r2SCAN run on Mg at the Σ11 (332)[1-10] symmetric tilt grain boundary in fcc Cu, substituting for Cu 1.1 Å from the boundary plane, one solute atom per 1.20 nm² (remark: this method missed its lab check) finished: segregation energy relative to a substitutional site in bulk Cu (negative = favorable segregation) = -0.32 eV
PBEsol run on Cr at the coincidence interface of Cu(111) with Si-terminated 3C-SiC(111), one solute atom per 0.72 nm², matched at 13:9 surface cells, rotated by 13.9°, SiC strained by -1.4% and -1.4% (remark: not checked against measurements; an idealized interface, with no sites tried inside the SiC) finished: solute segregation energy to the lowest-energy site from a substitutional site in bulk Cu (negative if bound) = -0.59 eV
r2SCAN run on interfacial Mo in the Cu(111)/N-TaN(0001) coincidence interface (N-terminated TaN, WC structure type), substituting on the most open Cu site, one solute atom per 0.66 nm², matched at 4:3 surface cells, rotated by 30°, TaN strained by -0.6% and -0.6% (remark: not checked against measurements; an idealized interface, with no sites tried inside the TaN; the two sides sheared, so it depends on the coverage) finished: segregation energy relative to a substitutional site in bulk Cu (negative = favorable segregation) = 0.02 eV